Simulation summary

## the reaction MoI* + H* → Mo* + HI* on Si-terminated Mo5Si3(110)
harmonic transition-state theory on RPBE//rev-vdW-DF2 results
remark: the path's real top is probably higher; only an estimate, as no saddle converged
common logarithm of the rate constant of the forward reaction in s⁻¹ per site, at 200 °C and unit coverages: -13.1
common logarithm of the rate constant of the forward reaction in s⁻¹ per site, at 300 °C and unit coverages: -8.4
common logarithm of the rate constant of the forward reaction in s⁻¹ per site, at 400 °C and unit coverages: -5.0
lg(k_rev/s⁻¹) at 300 °C, site-normalised, unit coverages: 13.1

## SiH₃Cl(ads) → SiH₃(ads) + Cl(ads) on MoSi₂(112) (tetragonal, Si termination, Br precoverage 6.5 nm⁻²), 1.24 nm² of surface per periodic cell
harmonic transition-state theory on rev-vdW-DF2 results
remark: this method missed its lab check on clean surfaces' barriers; the surface itself rearranges; the layer has a lower arrangement that the search missed; the barrier may be too high, as the path starts above the reactants' lowest state; the layer rearranges into a higher form than its reference, and a lower one may exist
decadic logarithm of the forward rate coefficient in s⁻¹ at 200 °C: -9.4
decadic logarithm of the forward rate coefficient in s⁻¹ at 300 °C: -5.7
decadic logarithm of the forward rate coefficient in s⁻¹ at 400 °C: -3.1

## reaction Mo(PhMe)2* → Mo(cyclo[C(CH2)CHCHCHCHCH])(PhMe)* + H* on Mo(110) precovered with 9.1 NH per nm², 1.75 nm² of surface per periodic cell
harmonic transition-state theory on optB88-vdW//rev-vdW-DF2 results
remark: the same calculation in rev-vdW-DF2 missed its lab check on clean surfaces' barriers; the layer has a lower arrangement that the search missed; the barrier may be too high, as the path starts above the reactants' lowest state; the layer rearranges into a higher form than its reference, and a lower one may exist; may be too fast, as any rise to the separated fragments isn't counted
decadic logarithm of the forward rate coefficient in s⁻¹ at 200 °C: 4.6
decadic logarithm of the forward rate coefficient in s⁻¹ at 300 °C: 6.1
decadic logarithm of the forward rate coefficient in s⁻¹ at 400 °C: 7.2

## formation of CH₂CH₂I* and H* from CH₃CH₂I* on the Ir(111) slab with EtCp preadsorbed at a surface density of 1.9 nm⁻², 1.61 nm² of surface per periodic cell
harmonic transition-state theory on optB88-vdW//rev-vdW-DF2 results
remark: the same calculation in rev-vdW-DF2 missed its lab check on clean surfaces' barriers; further bonds break past the saddle
decadic logarithm of the forward rate coefficient in s⁻¹ at 200 °C: 9.9
decadic logarithm of the forward rate coefficient in s⁻¹ at 300 °C: 10.4
decadic logarithm of the forward rate coefficient in s⁻¹ at 400 °C: 10.8
lg(k_rev/s⁻¹) at 300 °C, site-normalised, unit coverages: 11.2

## CH₂CH(CH₂)O* → CH₂CHCH₂* + O* on Rh(100)
harmonic transition-state theory on optB88-vdW//rev-vdW-DF2 results
remark: the same calculation in rev-vdW-DF2 missed its lab check on barriers
decadic logarithm of the forward rate coefficient in s⁻¹ at 200 °C: 7.8
decadic logarithm of the forward rate coefficient in s⁻¹ at 300 °C: 8.8
decadic logarithm of the forward rate coefficient in s⁻¹ at 400 °C: 9.6
lg(k_rev/s⁻¹) at 300 °C, site-normalised, unit coverages: 1.5

## reaction Hf(N(CH3)2)3(NH)* → Hf(N(CH3)2)2(NH)* + N(CH3)2* on Hf/N-terminated HfN(100)
harmonic transition-state theory on rev-vdW-DF2 results
remark: this method missed its lab check on barriers
decadic logarithm of the forward rate coefficient in s⁻¹ at 200 °C: 2.3
decadic logarithm of the forward rate coefficient in s⁻¹ at 300 °C: 4.2
decadic logarithm of the forward rate coefficient in s⁻¹ at 400 °C: 5.5
lg(k_rev/s⁻¹) at 300 °C, site-normalised, unit coverages: 7.6

## the reaction CH3CHC* → CH2CHC* + H* on Al/Cu-terminated η2-CuAl(001) (axes b < c < a)
harmonic transition-state theory on rev-vdW-DF2 results
remark: this method missed its lab check on barriers; the barrier may be too low, as DFT didn't follow the whole path
decadic logarithm of the forward rate coefficient in s⁻¹ at 200 °C: 1.3
decadic logarithm of the forward rate coefficient in s⁻¹ at 300 °C: 3.2
decadic logarithm of the forward rate coefficient in s⁻¹ at 400 °C: 4.5
lg(k_rev/s⁻¹) at 300 °C, site-normalised, unit coverages: 4.8

## the reaction SiCl2SiCl3* → SiCl3* + SiCl2* on Si-terminated HfSi(210) (axes b < c < a)
harmonic transition-state theory on rev-vdW-DF2 results
remark: this method missed its lab check on barriers; the saddle is mainly another motion than the bond's breaking; further bonds break past the saddle
decadic logarithm of the forward rate coefficient in s⁻¹ at 200 °C: 5.1
decadic logarithm of the forward rate coefficient in s⁻¹ at 300 °C: 6.6
decadic logarithm of the forward rate coefficient in s⁻¹ at 400 °C: 7.7
lg(k_rev/s⁻¹) at 300 °C, site-normalised, unit coverages: -0.7

## surface reaction SiH₄(ads) → SiH₃(ads) + H(ads) on Co/Si-terminated CoSi(100) initially covered with CH₂CHCH₂ at 3.4 per nm², 1.17 nm² of surface per periodic cell
harmonic transition-state theory on RPBE//rev-vdW-DF2 results
remark: the layer rearranges into a higher form than its reference, and a lower one may exist; it may split as it lands; the reactant is unbound in this method, so this means little
decadic logarithm of the forward rate coefficient in s⁻¹ at 200 °C: 12.2
decadic logarithm of the forward rate coefficient in s⁻¹ at 300 °C: 12.4
decadic logarithm of the forward rate coefficient in s⁻¹ at 400 °C: 12.5

## the reaction Ru(EtCp)2* → Ru(cyclo[C(CHCH3)CHCHCHCH])(EtCp)* + H* on Ru(0001) precovered with 7.5 CO per nm², 1.59 nm² cell
harmonic transition-state theory on optB88-vdW//rev-vdW-DF2 results
remark: the same calculation in rev-vdW-DF2 missed its lab check on clean surfaces' barriers; may be too fast, as any rise to the separated fragments isn't counted
decadic logarithm of the forward rate coefficient in s⁻¹ at 200 °C: 7.2
decadic logarithm of the forward rate coefficient in s⁻¹ at 300 °C: 8.2
decadic logarithm of the forward rate coefficient in s⁻¹ at 400 °C: 8.9

## surface step TiCl₄* + SiH₃* → TiCl₃* + SiH₃Cl* at the (131) surface of C54-phase TiSi₂ with mixed Si/Ti termination (axes a < b < c)
harmonic transition-state theory on rev-vdW-DF2 results
remark: this method missed its lab check on barriers; the saddle has no imaginary mode on a rigid slab; the barrier may be too low, as DFT didn't follow the whole path
common logarithm of the rate constant of the forward reaction in s⁻¹ per site, at 200 °C and unit coverages: -0.9
common logarithm of the rate constant of the forward reaction in s⁻¹ per site, at 300 °C and unit coverages: 1.5
common logarithm of the rate constant of the forward reaction in s⁻¹ per site, at 400 °C and unit coverages: 3.2
lg(k_rev/s⁻¹) at 300 °C, site-normalised, unit coverages: 1.6

## Al(CH₃CH(CH₂)CH₃)* → Al* + CH₃CH(CH₂)CH₃* on Al-terminated NiAl(100)
harmonic transition-state theory on RPBE//rev-vdW-DF2 results
remark: the barrier may be too low, as DFT didn't follow the whole path
decadic logarithm of the forward rate coefficient in s⁻¹ at 200 °C: 1.0
decadic logarithm of the forward rate coefficient in s⁻¹ at 300 °C: 3.0
decadic logarithm of the forward rate coefficient in s⁻¹ at 400 °C: 4.4
lg(k_rev/s⁻¹) at 300 °C, site-normalised, unit coverages: 3.4